Formula & Space group & Method & Volume [Å³/atom] \\
\hline
YHfZr2 & Cmmm & GGA-PBEsol & 23.6 \\